Calculated properties

[r2SCAN] tetragonal MnFeNi₂ (I-4m2, no. 119), +3.6% biaxial strain in the (001) plane, other dimensions held (remark: not the ground state; doubtful): electronic density of states near the Fermi level (within about 0.2 eV) = 0.462 states/eV per atom, DOS spin polarization near E_F = -36.17 %